DFT results

At the TASK on r²SCAN+rVV10 geometries level, a shorted capacitor of wurtzite Al0.67Sc0.33N (0001) between Ti-ended TiN(111) electrodes (8 cation planes thick, ordered alloy with zigzag chains of the rarer cation, rock-salt TiN strained to fit the film, abrupt single-domain model, with Hf in place of all the outermost cations at its top interface) (remark: not checked against measurements; the electrode is strained by up to 5.6%; such voltages were far off in lab checks, mostly with the wrong sign) shows a built-in voltage (top electron barrier minus bottom, at zero displacement field) of -0.27 V.
At the RPBE on r²SCAN+rVV10 geometries level, an MFM capacitor at V = 0 (film: Pca21 Hf0.5Zr0.5O2 (001), both electrodes: TaN (111) with Ta termination) (8 cation planes thick, ordered alloy, rock-salt TaN strained to fit the film, abrupt single-domain model, polarization counted from cubic fluorite, with 1 O added for each outermost cation at its top interface) (remark: not checked against measurements; an electrode reconstructed; such voltages were far off in lab checks, mostly with the wrong sign) shows a built-in voltage (top electron barrier minus bottom, at zero displacement field) of -0.53 V.
According to PBEsol on r²SCAN+rVV10 geometries, a shorted FeCAP made of (001)-oriented Pca21 HfO2 and W(110) electrodes (8 cation planes thick, bcc W strained to fit the film, abrupt single-domain model, polarization counted from cubic fluorite, with 1/2 H added for each outermost cation at its top interface) (remark: not checked against measurements; such voltages were far off in lab checks, mostly with the wrong sign) has a built-in voltage (top electron barrier minus bottom, at zero displacement field) of 0.01 V.
According to RPBE on r²SCAN+rVV10 geometries, a shorted capacitor of polar (Pca21) Hf0.5Zr0.5O2 (001) on Ti-ended TiN(111) and under Ir(111) (8 cation planes thick, ordered alloy, rock-salt TiN and fcc Ir strained to fit the film, abrupt single-domain model, polarization counted from cubic fluorite) (remark: not checked against measurements; the top electrode is strained by up to 6.9%; such voltages were far off in lab checks, mostly with the wrong sign) has a built-in voltage (top electron barrier minus bottom, at zero displacement field) of 1.52 V.
According to TASK on r²SCAN+rVV10 geometries, an MFM capacitor at V = 0 (film: Pca21 Hf0.5Zr0.5O2 (001), both electrodes: TiN (111) with Ti termination) (8 cation planes thick, ordered alloy, rock-salt TiN strained to fit the film, abrupt single-domain model, polarization counted from cubic fluorite, with W in place of all the outermost cations and 1 O added for each outermost cation at its top interface) (remark: not checked against measurements; sensitive to spin; such voltages were far off in lab checks, mostly with the wrong sign) has a built-in voltage (top electron barrier minus bottom, at zero displacement field) of 1.81 V.
According to TASK on r²SCAN+rVV10 geometries, the short-circuited Ru/wz-Al0.67Sc0.33N/Ru heterostructure with all layers (0001)-oriented (8 cation planes thick, ordered alloy with zigzag chains of the rarer cation, hcp Ru strained to fit the film, abrupt single-domain model, with 2/3 N added for each outermost cation at its top interface) (remark: not checked against measurements; such voltages were far off in lab checks, mostly with the wrong sign) has a built-in voltage (top electron barrier minus bottom, at zero displacement field) of 0.82 V.
According to r²SCAN+rVV10, a shorted capacitor of wurtzite Al0.67Sc0.33N (0001) on Ti-ended TiN(111) and under W(110) (8 cation planes thick, ordered alloy with zigzag chains of the rarer cation, rock-salt TiN and bcc W strained to fit the film, abrupt single-domain model) (remark: not checked against measurements; the bottom electrode is strained by up to 5.6%; such voltages were far off in lab checks, mostly with the wrong sign) has a built-in voltage (top electron barrier minus bottom, at zero displacement field) of 0.02 V.
At the LDA on r²SCAN+rVV10 geometries level, a shorted capacitor of polar (Pca21) Hf0.5Zr0.5O2 (001) on Ti-ended TiN(111) and under Mo(110) (8 cation planes thick, ordered alloy, rock-salt TiN and bcc Mo strained to fit the film, abrupt single-domain model, polarization counted from cubic fluorite) (remark: not checked against measurements; such voltages were far off in lab checks, mostly with the wrong sign) shows a built-in voltage (top electron barrier minus bottom, at zero displacement field) of 0.78 V.
At the LDA on r²SCAN+rVV10 geometries level, a shorted FeCAP made of (001)-oriented Pca21 Hf0.5Zr0.5O2 and Mo(110) electrodes (film thickness 8 cation layers, ordered cations, bcc Mo constrained to the film's in-plane lattice, abrupt junctions, one domain, P vs. cubic fluorite, O inserted at the top interface at 1/2 per cation of the last plane) (remark: not checked against measurements; such voltages were far off in lab checks, mostly with the wrong sign) shows a built-in voltage (top electron barrier minus bottom, at zero displacement field) of -0.06 V.
According to LDA on r²SCAN+rVV10 geometries, an MFM capacitor at V = 0 (film: Pca21 Hf0.5Zr0.5O2 (001), both electrodes: RuO2 (100) with O termination) (8 cation planes thick, ordered alloy, rutile RuO2 strained to fit the film, abrupt single-domain model, polarization counted from cubic fluorite, with 1/2 H added for each outermost cation at its top interface) (remark: not checked against measurements; an electrode reconstructed; sensitive to spin; such voltages were far off in lab checks, mostly with the wrong sign) has a built-in voltage (top electron barrier minus bottom, at zero displacement field) of -0.16 V.
At the PBEsol on r²SCAN+rVV10 geometries level, a Pca2_1 Hf0.5Zr0.5O2(111) ferroelectric capacitor with Rh(111) electrodes under short-circuit boundary conditions (6 cation planes thick, ordered alloy, fcc Rh strained to fit the film, abrupt single-domain model, polarization counted from cubic fluorite, with 1/2 O added for each outermost cation at its top interface) (remark: not checked against measurements; such voltages were far off in lab checks, mostly with the wrong sign) shows a built-in voltage (top electron barrier minus bottom, at zero displacement field) of 0.44 V.
According to LDA on r²SCAN+rVV10 geometries, a RuAl(110)/Pca2_1-Hf0.5Zr0.5O2(001)/RuAl(110) heterostructure under short-circuit boundary conditions (8 cation planes thick, ordered alloy, CsCl-type RuAl strained to fit the film, abrupt single-domain model, polarization counted from cubic fluorite, with 1/2 O removed and 1/2 F added for each outermost cation at its top interface) (remark: not checked against measurements; such voltages were far off in lab checks, mostly with the wrong sign) has a built-in voltage (top electron barrier minus bottom, at zero displacement field) of 0.17 V.